Within DFT (PBEsol), the (010) surface of Bi3PS3 (P21/m) (4.1 Å film) is found to have a nearest-neighbor distance averaged over all atoms of 2.592 angstrom, a film thickness (nucleus to nucleus) of 2.306 angstrom and a shortest interatomic distance of 2.555 angstrom.

The (100) surface of Sc4SiPS2 (I-4m2) (13.1 Å film) was studied in r2SCAN meta-GGA, where its nearest-neighbor distance averaged over all atoms equals 2.593 angstrom, its film thickness (nucleus to nucleus) equals 10.97 angstrom and its shortest interatomic distance equals 2.514 angstrom.

Within r2SCAN meta-GGA, the (001) facet of TaPt2 (Cmcm) (thickness t = 7.1 Å) is found to have a nearest-neighbor distance averaged over all atoms of 2.684 angstrom, a film thickness (nucleus to nucleus) of 4.649 angstrom and a shortest interatomic distance of 2.673 angstrom.

Within DFT (PBEsol), the (110) facet of RbTlS (C2/m) (thickness t = 16.8 Å) is found to have a nearest-neighbor distance averaged over all atoms of 2.904 angstrom, a film thickness (nucleus to nucleus) of 16.06 angstrom and a shortest interatomic distance of 2.658 angstrom.